DFT results

Formula & Symmetry & Theory & Computed smallest direct gap [eV] \\
\hline
Al2Ga2InP5 & Cm & hybrid DFT (HSE06) & 2.570 \\
NaCoNi2O6 & C2/m & DFT-PBEsol & 0.854 \\